First-principles data

| Compound | Symmetry | System | Method | Remark | Result |
|---|---|---|---|---|---|
| hexagonal hafnium diboride (HfB₂) | P6/mmm | Znᵢ diffusion | r2SCAN meta-GGA | not checked against measurements; a lower path may be missing | migration barrier E_m (∥ [001]) 3.51 eV; upper bound on the barrier to 3D long-range migration, E_m 3.59 eV; activation energy for migration as a true interstitial, with no stop on a host atom's site 0.26 eV |
| 4H-carborundum | - | defect pair of a substitutional N impurity at the C site and a substitutional N impurity at the C site, lowest-energy configuration for each charge state | HSE06 hybrid DFT | the pair may not be bound; not checked against measurements | trace of the relaxation volume tensor for q = +1, E_F at the VBM -4.6 Å^3; relaxation volume ΔV_rel of the +1 charge state, Fermi energy at the conduction band edge -4.2 Å^3; gradient of formation energy against tensile biaxial strain, (001) plane, charge +1, p-type limit (E_F at VBM) 51 meV/%; rate of change of the formation energy with uniaxial-stress tensile strain along [100], q = +1, Fermi energy at the valence band edge, lowest value over orientations 0 meV/%; max ∂E_form/∂ε for [100] uniaxial stress, tension positive, maximum taken over orientations, charge state q = +1, ε_F = VBM 60 meV/% |
| a-GaZnO (Ga:Zn = 1:1) | - | Zn atom (bonded to 4 O; 3.26 Å from the defect) at an O vacancy with one H 2.4 Å away (charge -1; as H on metal; the missing O was bonded to 1 Ga and 2 Zn; the metals nearest to the vacant site are Ga at 1.4 Å, Zn at 1.6 Å, Zn at 1.7 Å, Ga at 3.3 Å and Ga at 3.4 Å) | r2SCAN meta-GGA | such values missed their lab check; a learned potential made the glass; metals trap two of the electrons | ⁶⁷Zn NMR quadrupolar coupling parameter C_Q 35.7 MHz; quadrupolar asymmetry 0.59 |
| single hydrogen solute atom on a substitutional site 1.2 Å below the (110) surface of rhodium | - | H sitting off-center within the vacancy, E_f of the vacancy included | rev-vdW-DF2 | this method missed its lab check on pure metals | substitutional energy of H in place of Rh (H from ½ H₂ gas, Rh to bulk Rh) 1.12 eV; ΔE_seg (this site minus the equivalent site at 5.2 Å depth) -0.51 eV |
| reaction Ni(Me-amd)2* → Ni(CH3NC(CH3)NCH2)(Me-amd)* + H* on Al/Ni-terminated NiAl(110) precovered with 2.4 Me-amd per nm² | - | 1.64 nm² cell, Me-amd: N,N'-dimethylacetamidinate | harmonic transition-state theory on r2SCAN+rVV10//rev-vdW-DF2 | the same calculation in rev-vdW-DF2 missed its lab check on clean surfaces' barriers; an adsorbed state may be short-lived; may be too fast, as any rise to the separated fragments isn't counted | log10(k_f/s⁻¹) at 200 °C 2.6; log10(k_f/s⁻¹) at 300 °C 4.3; log10(k_f/s⁻¹) at 400 °C 5.6 |
| clean (111) surface of platinum | - | O atom (in CO; bonded to C) of the adsorbed product of the step W(CO)6 → W(CO)5* + CO*, surface coverage 0.94 nm⁻² | r2SCAN ΔSCF on r2SCAN+rVV10 geometries | its lab check passed, but had no case like this; the program warned about the relaxation's electronic state; the product may have lower forms | O 1s core-level binding energy relative to E_F (calibrated against one experimental peak) 530.29 eV |
| SiCl₄/NiSi(111) (Ni/Si termination, acac precoverage 1.9 × 10¹⁴ cm⁻²) | - | 1.54 nm² cell, acac: acetylacetonate | RPBE//rev-vdW-DF2 | the same calculation in rev-vdW-DF2 missed its lab check on clean surfaces | chemisorption or physisorption energy (negative if bound) 0.28 eV |
| 2H-molybdenum(IV) selenide | - | substitutional Sr impurity at the Mo site | r2SCAN+rVV10 with HSE06 band edges | a further charge may be stable | highest stable defect charge state 0.00 e; minimum stable charge q_min -2 e |
| gallium mononitride (GaN) | - | defect pair of a N vacancy and a substitutional Ca impurity at the Ga site, charge +1, spin 1/2, about Cs symmetry, nucleus: Ga with 4 N at 1.93 to 2.03 Å, 6.27 Å from the atom with the most spin | DD-PBE0 on HSE06 geometries | rough, as it's sensitive to the k-mesh; the isotropic part lacks core polarization | isotropic hyperfine parameter a(⁶⁹Ga) 13.7 MHz; ⁶⁹Ga anisotropic hyperfine parameter b (A∥ = a + 2b) 1.02 MHz |
| Pd at the Rh/α-Al₂O₃ coincidence phase boundary, (111) plane of Rh against the Al-terminated (0001) plane of α-Al₂O₃ | - | one solute per 0.75 nm² of interface, lattice-matched at 3:1 surface cells with a 30° twist, mismatch strain of -2.2% and -2.2% taken up by Al₂O₃ | r2SCAN meta-GGA | not checked against measurements; an idealized interface, with no sites tried inside the Al2O3; the cell's two interfaces act on each other across the thin layer; the host has moments that may be an artifact | min E_seg vs. substitutional solute in bulk Rh (E_seg < 0: segregation favored) -0.19 eV |
| aluminium nitride (AlN) | - | defect pair of a substitutional Ti impurity at the Al site and a substitutional Be impurity at the Al site, charge +1, spin 1/2, about Cs symmetry, nucleus: Al with 4 N at 1.87 to 1.89 Å, 1.89 Å from the atom with the most spin | DD-PBE0 on HSE06 geometries | - | ²⁷Al C_Q 4.44 MHz; net spin within the atom's Voronoi cell -0.001 electrons |
| C on O's site with added H near the interface of amorphous SiO2 on amorphous InGaZnO4 (model 2) | - | 6.6 Å into the amorphous InGaZnO4 from interface 1 | TASK | one site in one model; a metastable level in HSE06; the glass itself may hold the carrier; the passivant doesn't stay bonded at the defect; a nearby site is lower; a lower state of another sort isn't counted; includes a wider rearrangement of the stack; an unsure charge correction; its depth differs with its charge; the same calculation in HSE06 missed its lab check | (+7/+5) charge transition level above the VBM of amorphous InGaZnO₄ 2.29 eV |
| Si–N bond scission by aqueous HF/H₃PO₄ in the SiN_x model cluster Si(NHSiH₃)₂(NH₂)-NH₂ | - | microsolvated by 3 additional H2O, c(preassociated etchant) = 1 mol/L, competing associative path, not the lowest path found | r2SCAN-D4/SMD//B3LYP-D4 | this method missed its lab check; ωB97M-V's Si-N barriers are far below those from measured etch rates | Gibbs free energy of activation ΔG‡ at 25 °C for the greatest climb from the reactants or any previously reached minimum 42.8 kJ mol⁻¹ |
| gas-phase dissociative electron attachment e⁻ + VO(OEt)3 → V(OEt)3⁻ + O | - | - | r2SCAN-D4//ωB97X-D3(BJ) | not checked against measurements | E_th (thermochemical, 0 K) 6.19 eV |
| amorphous In-Ga-Zn-O (In:Ga:Zn = 1:4:1) | - | Ga atom (bonded to 5 O; 3.32 Å from the defect) at interstitial H (charge -1; as a hydroxyl; nearest metals Ga at 2.4 Å, Zn at 2.5 Å, Ga at 2.8 Å, In at 2.8 Å and Zn at 3.0 Å) | HSE06 on r2SCAN geometries | such values missed their lab check; a learned potential made the glass; metals trap two of the electrons, and in HSE06 such forms are almost never as stable as charge +1 | NQCC C_Q for Ga-71 -12.7 MHz |
| the reaction SiH2Cl2* → SiHCl2* + H* on Si-terminated C54-TiSi2(111) precovered with 3.7 N(CH3)2 per nm² | - | 1.36 nm² cell | harmonic transition-state theory on rev-vdW-DF2 | this method missed its lab check on clean surfaces' barriers; the layer rearranges into a higher form than its reference, and a lower one may exist; any barrier to entering the layer is left out | common logarithm of the reaction probability per surface collision from the gas phase at 300 °C, layer blocking not included -4.1 |
| hexagonal molybdenum monocarbide (MoC) | P6̄m2 | substitutional Mg impurity at the Mo site | r2SCAN meta-GGA | - | q_Bader(Mg) 1.66 e; local magnetic moment on Mg 0 μB; Ω_rel 1.6 Å^3; closest Mg-C contact 2.30 angstrom; closest Mg-Mo contact 2.77 angstrom |
| a single Ir adatom at a B step (with a triangular microfacet) of Al(111) | - | - | DFT (PBEsol) | the same calculation in r2SCAN+rVV10 missed its lab check on metal adatoms; the adatom is metastable, as it's lower once it enters or rearranges the surface | adatom adsorption energy at the lower step edge, referenced to the isolated atom (negative if bound) -9.145 eV |
| amorphous In-Zn oxide (In:Zn = 5:1) | - | O atom (bonded to 4 In; 3.28 Å from the defect) at interstitial H (charge -1; as H on metal; nearest metals In at 1.7 Å, In at 2.5 Å, In at 3.1 Å, In at 3.3 Å and In at 3.4 Å) | HSE06 on r2SCAN geometries | such values missed their lab check; a learned potential made the glass; usually not the lowest form at this charge; includes a lasting rearrangement of the glass | ¹⁷O quadrupole coupling C_Q (eQV_zz/h) 1.71 MHz |
| tetragonal hafnium(IV) silicate (HfSiO₄) | I4₁/amd | defect pair of a substitutional N impurity at the O site and a substitutional N impurity at the O site, charge +1, spin 1/2, about C1 symmetry, nucleus: Si with 3 O at 1.62 Å and 1 N at 1.76 Å, 2.56 Å from the atom with the most spin | PBEsol on HSE06 geometries | a lower, rearranged state exists | net spin within the atom's Voronoi cell 0.025 electrons |
| the reaction (CH3)3CNH2* → CH3C(CH2)(CH3)NH2* + H* on Ir(111) precovered with 3.1 acac per nm² | - | 1.61 nm² cell, acac: acetylacetonate | harmonic transition-state theory on optB88-vdW//rev-vdW-DF2 | the same calculation in rev-vdW-DF2 missed its lab check on clean surfaces' barriers; the layer rearranges into a higher form than its reference, and a lower one may exist; the layer has a lower arrangement that the search missed; the search may have missed a lower arrangement of the layer; may be too fast, as any rise to the separated fragments isn't counted | log10(k_f/s⁻¹) at 200 °C 5.8; log10(k_f/s⁻¹) at 300 °C 7.0; log10(k_f/s⁻¹) at 400 °C 7.9 |
| otherwise clean InP(110) | - | reaction Cl* → Cl(g) (desorption of a radical) at a surface In atom, a neighbouring P bears nothing, 1.47 nm² cell | rev-vdW-DF2//r2SCAN+rVV10 | not checked against measurements | E_des 2.43 eV |
| bromellite (beryllium monoxide) | - | defect pair of a H interstitial and an O vacancy, charge -3, atom: O with 3 Be at 1.52 to 1.57 Å, 2.1 Å from the defect | PBEsol ΔSCF on r2SCAN geometries | such values missed their lab check | O 1s core-level shift (CLS) referenced to the ideal bulk crystal -3.31 eV |
| trigonal ditantalum carbide (Ta₂C) | P3̄m1 | vacancy-mediated migration of Zn, Ta sublattice, paired with V_Ta, rich limits at the elemental references or the onset of spontaneous vacancy formation, other compounds not considered | optB86b-vdW on r2SCAN geometries | the same calculation in r2SCAN missed its lab check; diffusion in real samples may be far faster | diffusion activation energy at the equilibrium vacancy concentration under Ta-rich conditions 8.12 eV; diffusion activation energy at the equilibrium vacancy concentration under C-rich conditions 7.13 eV |